Calculated properties

NiPd3InSn (P3m1) | HSE | computed E_g 0.00 eV
2H-Ge | HSE | computed E_g 0.35 eV
TaRu7 (Fm-3m) | GFN1-xTB (tight binding) | average volume per atom 14.1 A^3/atom
chalcopyrite CuBSe2 (I-42d), 3 GPa | GGA-PBEsol | conduction-band effective mass 0.41 m₀
Cd5BeS3Te3 (Cm), (001)-plane biaxial strain: -3.6% | r²SCAN | average volume per atom 26.8 A^3/atom
EuHCl (P4/nmm) | PET-OMat-S (machine-learned potential) | average volume per atom 18.8 A^3/atom
Sc3Ga (Immm) | TPSS (remark: doubtful: it includes the strain energy of another functional's geometry) | E_f -0.36 eV atom⁻¹
KFeSe3 (R-3m) | HSE | highest spin magnetic moment among all atomic sites 2.209 μB
Ag7Cu (Fm-3m) | BEEF-vdW | bulk modulus 80 GPa
Y3CuSe6 (P-1) | N12 | density of states within about 0.2 eV of the Fermi energy 0.260 states/eV per atom | shear modulus (VRH average) 19.85 GPa | Young's modulus (Voigt–Reuss–Hill average) 52.56 GPa | ν_H 0.324 | longitudinal wave speed c_L in a polycrystal 3.720 km/s | transverse elastic wave velocity in the polycrystal 1.899 km/s
rocksalt LuBi, under uniaxial strain of -1.5% in the [001] direction | r²SCAN | frequency of the lowest Γ-point optical mode (negative values denote imaginary frequencies) 115.2 1/cm
Cd3Hg2ZnTe6 (P3m1), (0001)-plane biaxial strain: +2.4% | PET-OMat-S+D3(BJ) (machine-learned potential) | average volume per atom 34.8 A^3/atom
V4FeIr5 (P4/mmm) | TPSS | density of states within about 0.2 eV of the Fermi energy 1.139 states/eV per atom | spin polarization around the Fermi energy 1.84 % | highest spin magnetic moment among all atomic sites 2.636 μB
K3SeO4F (I4/mcm) | GGA-PBEsol | conduction-band effective mass 0.66 m₀
LaMnIn5 (P4/mmm), +0.5% biaxial strain in the (100) plane | r²SCAN | density of states within about 0.2 eV of the Fermi energy 0.523 states/eV per atom | spin polarization around the Fermi energy -10.29 % | highest spin magnetic moment among all atomic sites 3.764 μB
CoPdNi4 (C2/m), under uniaxial strain of -1.5% in the [100] direction | HSE (remark: doubtful: the cells may be in different spin or electronic states, so their differences needn't come from the stated change) | magnetic moment 0.92 μB per atom